First-principles data

[r²SCAN ΔSCF on r²SCAN+rVV10 geometries] HfO2(-111) (monoclinic, hydroxylated, 2.3 terminal OH nm⁻² + 2.3 bridging OH nm⁻²), Cl atom (in Cl4W; bonded to W, and to Hf of the surface; Cl-W 2.44 Å, Cl-surface Hf 2.73 Å; one of 2 alike) of the adsorbed product of the step O-H* + WCl5 → O-WCl4* + HCl, coverage 0.76 per nm² (remark: its lab check passed, but had no case like this; the product may have lower forms): core-level Cl 2p3/2 binding energy (from the vacuum level of the adsorbate-free surface, calibrated to one measured line) = 203.96 eV